Calculated properties

formula  symmetry  method  hole mass (harmonic mean over directions) [m_e]  shear modulus (Hill average) [GPa]  Young's modulus (Hill average) [GPa]  Poisson's ratio (Hill average)  longitudinal speed of sound in a polycrystal [km/s]  measured
ZnAl2O4  Cmcm  GGA-PBEsol  1.412  71.85  193.9  0.350  7.875  ZnAl2O4 (gahnite, Fd-3m): shear modulus 95.1 GPa (Voigt-Reuss-Hill average, Brillouin scattering); ZnAl2O4 (spinel, Fd-3m): Young's modulus 242 GPa (ceramic, fully dense)